According to DFT-PBEsol, Ba2Sn2HfZr3O12 (Cm) has an excess enthalpy over a mechanical mixture of Pmm2 BaSnZr2O6 and Pmm2 BaSnHf2O6 of 0.377 meV per atom.